At the BEEF-vdW level, HfCoGe in No. 62 (under uniaxial strain of +1.5% in the [010] direction) shows a DOS within ~0.4 eV of EF of 0.748 states/eV per atom, an E_strained − E_unstrained of 1.777 meV/atom and a σ_uniaxial (tensile > 0) of 2.372 GPa. At the LDA level, TaPbC₂ in No. 156 shows a DOS within ~0.4 eV of EF of 0.352 states/eV per atom. According to GGA-PBEsol, MnCu₂Ga in No. 123 has a DOS within ~0.4 eV of EF of 0.434 states/eV per atom and a largest local spin magnetic moment μ_spin of 2.805 Bohr magnetons. At the vdW-DF level, HfZr3P4 in P3m1 shows a DOS within ~0.4 eV of EF of 0.315 states/eV per atom. According to LAK, Pt₂NiZn in No. 47 (magnetic ordering: ferromagnetic) has a DOS within ~0.4 eV of EF of 0.524 states/eV per atom, a spin polarisation near the Fermi level of -52.06 % and a largest local spin magnetic moment μ_spin of 1.114 Bohr magnetons. According to LDA, La₃Ni₂S₆ in No. 139 ((001) biaxial strain, ε∥ = +2.4%, ε⊥ = 0) has a DOS within ~0.4 eV of EF of 0.650 states/eV per atom. According to optB88-vdW, TaMoSi₂C₄ in No. 156 (P3m1 ordering, 10% unlike pairs) has a DOS within ~0.4 eV of EF of 0.382 states/eV per atom. At the optB88-vdW level, La₈Sb₃As₂S₃ in No. 12 (under uniaxial strain of -0.5% in the [001] direction) shows a DOS within ~0.4 eV of EF of 0.398 states/eV per atom. At the TM level, Ca₃Sc₂ZrO₉ in No. 164 shows a DOS within ~0.4 eV of EF of 0.727 states/eV per atom. At the r²SCAN level, In₄B₃N₂As₅ in No. 160 shows a DOS within ~0.4 eV of EF of 0.256 states/eV per atom. According to MS2, MnFeCoNi in No. 25 (lattice parameters set to MnFePtNi values) has a DOS within ~0.4 eV of EF of 0.774 states/eV per atom, a spin polarisation near the Fermi level of -9.04 % and a largest local spin magnetic moment μ_spin of 3.536 Bohr magnetons. At the rMS-RPBEl level, ordered Ta₀.₅Nb₀.₅Au₄Ag in No. 123 shows a DOS within ~0.4 eV of EF of 0.461 states/eV per atom. At the HSEsol level, Ca₇Bi₃O₂ in No. 139 ((001) biaxial strain, ε∥ = +2.4%, ε⊥ = 0) shows a DOS within ~0.4 eV of EF of 0.350 states/eV per atom, an E_strained − E_unstrained of 10.64 meV/atom and a ⟨σ∥⟩ (tension positive) of 2.680 GPa. According to LDA, TiMo₃Se₂Te₆ in No. 156 has a DOS within ~0.4 eV of EF of 0.281 states/eV per atom. At the r²SCAN-L level, Ta₅Fe in No. 65 (without spin polarization) shows a DOS within ~0.4 eV of EF of 0.951 states/eV per atom. According to GGA-PBEsol, La3Rh2ZnGa2 in Ima2 has a DOS within ~0.4 eV of EF of 0.765 states/eV per atom and an energy relative to the ordered Amm2 structure of -0.269 meV/atom. According to r²SCAN+SOC, Ir₃CuAl₄ in No. 139 (I4/mmm ordering, 50% unlike pairs) has a DOS within ~0.4 eV of EF of 0.240 states/eV per atom. At the HSE level, ordered ZrIrSi₀.₇₅Ge₀.₂₅ in No. 6 (under uniaxial strain of -3% in the [100] direction) shows a DOS within ~0.4 eV of EF of 0.429 states/eV per atom, an E_strained − E_unstrained of 13.04 meV/atom and a σ_uniaxial (tensile > 0) of -8.534 GPa. According to r²SCAN+D3(BJ), ordered HfS₀.₂SeTe₀.₈ in No. 156 has a DOS within ~0.4 eV of EF of 0.200 states/eV per atom. According to GGA-PBEsol, ScNbMnFe in No. 216 has a DOS within ~0.4 eV of EF of 1.001 states/eV per atom, a spin polarisation near the Fermi level of -23.70 % and a largest local spin magnetic moment μ_spin of 0.368 Bohr magnetons. At the BEEF-vdW level, ordered Pd₄Ga₃Sn₀.₅Ge₀.₅ in No. 146 ((0001) biaxial strain, ε = +0.5%) shows a DOS within ~0.4 eV of EF of 0.240 states/eV per atom, an E_strained − E_unstrained of 0.429 meV/atom and a ⟨σ∥⟩ (tension positive) of 0.848 GPa. At the GGA-PBEsol level, TiMo₃Si₂C₆ in No. 156 (remark: doubtful: the average over energy may be far from the value at the Fermi level itself, and can even change the other way) shows a DOS within ~0.4 eV of EF of 0.433 states/eV per atom. At the rMS-RPBEl level, Hf₆SnBi₂ in No. 174 shows a DOS within ~0.4 eV of EF of 0.655 states/eV per atom. At the r²SCAN level, Cr₂TiVN₄ in No. 8 (lattice parameters set to Cr₂TiNbN₄ values) shows a DOS within ~0.4 eV of EF of 0.363 states/eV per atom, a spin polarisation near the Fermi level of 24.85 % and a largest local spin magnetic moment μ_spin of 2.554 Bohr magnetons. At the r²SCAN level, C₂₆H₁₂Br₄FeO₂S₁₂ in No. 15 ((001) biaxial strain, ε∥ = +2%, ε⊥ = 0) shows a DOS within ~0.4 eV of EF of 0.078 states/eV per atom, a spin polarisation near the Fermi level of -15.72 % and a largest local spin magnetic moment μ_spin of 3.852 Bohr magnetons. At the r²SCAN level, Hf7Rh6 in R-3m (on the lattice of Ta7Rh6) shows a DOS within ~0.4 eV of EF of 0.686 states/eV per atom. According to HSE, WOs3P6Sb2 in Cm (on the lattice of WMo3P6Sb2) has a DOS within ~0.4 eV of EF of 0.257 states/eV per atom. According to SG4, W₄Cr₉ in No. 166 ((0001) biaxial strain, ε = -0.8%) has a DOS within ~0.4 eV of EF of 1.111 states/eV per atom. According to r²SCAN+D3(BJ), Pt3PdTe8 in R-3m has a DOS within ~0.4 eV of EF of 0.322 states/eV per atom. At the r²SCAN+SOC level, La₆Bi₃PTe₂ in No. 12 (lattice parameters set to La₆Bi₃PSe₂ values) shows a DOS within ~0.4 eV of EF of 0.357 states/eV per atom. At the HSE level, AgSbH₆ in No. 123 (P4/mmm ordering, 67% unlike pairs) shows a DOS within ~0.4 eV of EF of 0.115 states/eV per atom. According to GGA-PBEsol, filled skutterudite LaOs₄As₁₂ (9 GPa) has a DOS within ~0.4 eV of EF of 0.500 states/eV per atom.